Calculated properties

According to DFT (r2SCAN), ordered TaW2.5Mo2.5 (C2/m, monoclinic) has a formation energy of -0.09 eV/atom.
At the DFT (r2SCAN) level, Ge2AsS2 (C2/m, monoclinic) shows a formation energy of -0.07 eV/atom.
According to DFT (r2SCAN), GaSiO3 (P-31m) has a formation energy of -2.46 eV/atom.
According to r2SCAN0, Ca2BNF12 (R-3m, rhombohedral) (nonmagnetic calculation) has a formation energy of -2.00 eV/atom.
At the DFT (r2SCAN) level, LaZnGa (P63/mmc) shows a formation energy of -0.61 eV/atom.
According to r2SCAN+rVV10, Zr8C3N2 (C2/m, monoclinic) has a formation energy of -1.17 eV/atom.
According to DFT (r2SCAN), CdPtRh2O6 (Cmmm, orthorhombic) has a formation energy of -0.96 eV/atom.
At the rev-vdW-DF2 level, TiSe5 (Cmcm, orthorhombic) shows a formation energy of -0.58 eV/atom.